Calculated properties

When an isolated sheet of InGaSeTe (P3m1, #156) (1L nanosheet) is calculated with r2SCAN, the calculated direct band gap is 2.204 eV.